Compound & Space group & Method & Remark & ΔE_f [eV atom⁻¹] & observed \\
\hline
monoclinic GaAlB2N4 & Cm, no. 8 & WC & doubtful: it includes the strain energy of another functional's geometry & -0.8 & - \\
triclinic Cd2Zn4SeS5 & P1, no. 1 & PET-MAD-S 1.6 (machine-learned potential) & - & -0.9 & - \\
cubic Nb2WMo & F-43m, no. 216 & PET-OMAD-S (machine-learned potential) & - & -0.1 & - \\
orthorhombic Ag2Au2TeSe & Cmm2, no. 35 & HSE06+D3(BJ) & doubtful: it includes the strain energy of another functional's geometry & 0.0 & - \\
orthorhombic MgZn5S6 & Pmm2, no. 25 & PBEsol & - & -0.9 & - \\
trigonal Cs3HF2 & P-3m1, no. 164 & MS0 & - & -1.9 & - \\
tetragonal YScGe & P4/nmm, no. 129 & HSE06 & - & -0.9 & - \\
monoclinic Ba2N2I & C2/c, no. 15 & BEEF-vdW & - & -1.1 & - \\
Hf2ZrTiN4 & P-6m2 & r2SCAN+D3(BJ)-ATM+SOC & - & -1.9 & - \\
monoclinic Zn4TeS3 & Pm, no. 6 & OFR2 & doubtful: it includes the strain energy of another functional's geometry & -0.7 & - \\
tetragonal Y2O2BrI & P4mm, no. 99 & rVV10 & - & -3.1 & - \\
tetragonal La5AgS8 & I-4, no. 82 & PET-OMat-S+D3(BJ) (machine-learned potential) & - & -2.1 & - \\
rhombohedral Cu2Zn3O5 & R3m, no. 160 & MS-B86bl & doubtful: it includes the strain energy of another functional's geometry & -0.8 & - \\
rhombohedral CdBe6S7 & R3m, no. 160 & r2SCAN+rVV10 & - & -1.2 & - \\
trigonal VNb2 & P-3m1, no. 164 & HSE06 & doubtful: it includes the strain energy of another functional's geometry & 0.1 & - \\
Sr2BiCl2 & I4/mmm & AM05 & doubtful: it includes the strain energy of another functional's geometry & -1.6 & - \\
orthorhombic Hf2TiN3 & Immm, no. 71 & r2SCAN+rVV10 & - & -2.0 & - \\
rhombohedral AgCNS & R3m, no. 160 & LDA & - & 0.2 & AgCNS (C2/c): formation enthalpy = 0.228 eV/atom \\
orthorhombic Fe5Ga & Cmmm, no. 65 & HSE06 & - & -0.1 & - \\
hexagonal Mg3IrGa3Ge2 & P-62m, no. 189 & PBEsol & - & -0.3 & - \\
cubic TaSi & P213, no. 198 & SCAN & - & -0.4 & - \\
Pt2Cu2AsPS4 & Cm & LDA & - & -0.6 & - \\
AgPdP & F-43m & PBEsol & - & -0.1 & - \\
monoclinic SnS2 & P21, no. 4 & rev-vdW-DF2 & - & -0.3 & SnS2 (P-3m1): formation enthalpy = -153.6 kJ/mol, or -0.5307 eV/atom (298 K) \\